With PET-MAD-S 1.6 (machine-learned potential), we obtain for Zn substituting for Si (next to 3 Co, 4 Hf, 1 Nb and 1 Si) in HfNbCoSi2 (C2/m) (1 in 12) a substitutional energy of 1.71 eV. With GGA-PBEsol, we obtain for Zr₂S₃ (C2/m, monoclinic) a ΔHf of -1.75 eV per atom. Calculations on BaCa2Mg (P4/mmm) with PET-OMAD-S (machine-learned potential) (remark: without LO-TO splitting) yield an ω_max(Γ) of 180 cm^-1. With SevenNet-0 (machine-learned potential), we obtain for Sn₂Pb₂Te₃S (P4/mmm, tetragonal) a ΔHf of -0.34 eV per atom. With GGA-PBEsol, we obtain for the Zn_Pt defect (next to 4 Fe and 8 Pd) in Pd₃Pt₂Fe₃ (P-4m2, tetragonal) (25% Zn doping) a near-Fermi-level density of states (DOS, window half-width ≈ 0.4 eV) of 0.878 states/eV per atom, a DOS spin polarization near EF of -52.75 %, a total spin moment ms of the cell of 20.31 μ_B and a maximum spin magnetic moment on a single atom of 2.961 μ_B. Calculations on a neutral O vacancy (4-fold site) in Hg2Sb2O7 (Fd-3m) (44-atom cell, from the pure elements) with r²SCAN yield a defect formation energy of 2.03 eV. With r²SCAN+SOC, we obtain for the Ga_Sn× defect in SnGaCuSe₄ (I-4, tetragonal) (35-atom supercell, referenced to the pure elements) (remark: doubtful: it includes the strain energy of another functional's geometry) a defect formation energy of -0.31 eV. Calculations on the (110) surface of Pb₄SSe₂Te (P4/mmm, tetragonal) (d_slab = 9.2 Å) with GGA-PBEsol yield a VBM depth below vacuum of 4.26 eV. Calculations on Mn₃GeC (I4/mcm, tetragonal) with PBEsol+DMFT yield a largest long-lived d-shell local moment in the paramagnetic state of 1.025 μ_B, a largest instantaneous d-shell moment m_inst of 2.223 μ_B and a quasiparticle mass renormalization of 2.586. With HSE06, we obtain for the Sb_V defect in α-V₂O₅ (Pmmn, orthorhombic) (1/8 substitution) (remark: doubtful: it includes the strain energy of another functional's geometry) a substitutional energy of 5.00 eV. With HISS, we obtain for the (10-10) surface of NiCo₃ (P6₃/mmc, hexagonal) (d_slab = 8.5 Å) (remark: doubtful: the cells may be in different spin or electronic states, so their differences needn't come from the stated change) a near-Fermi-level density of states (DOS, window half-width ≈ 0.2 eV) of 0.152 states/eV per atom, a DOS spin polarization near EF of 36.59 % and a maximum spin magnetic moment on a single atom of 2.155 μ_B. Calculations on the (0001) surface of Cu₂Ni (P-3m1, trigonal) (d_slab = 18.4 Å) with r²SCAN+rVV10 yield a near-Fermi-level density of states (DOS, window half-width ≈ 0.2 eV) of 0.568 states/eV per atom.